Calculated properties

crystal	symmetry	case	method	remark	result
AgTaO3	R-3c	+0.75% uniaxial strain along [0001]	DFT (PBEsol)	without LO-TO splitting	maximum zone-center phonon frequency (no LO-TO splitting) 900 cm^-1
B$_{3}$N$_{2}$P	Cm	-	DFT (PBEsol)	-	electron effective mass m* 0.48 m0
Mo$_{2}$SSe$_{2}$Te	Pm	-	rev-vdW-DF2	-	hole eff. mass (directional harmonic avg.) 1.133 m0
Al$_{3}$B$_{3}$N$_{4}$As$_{2}$	Cm	-	DFT-LDA	-	mass density 3.244 g/cm³; average nearest-neighbor distance 1.658 angstrom; cell length a 15.15 angstrom; lattice parameter b 2.875 angstrom; cell length c 8.829 angstrom; cell angle beta (conventional cell) 121.8 °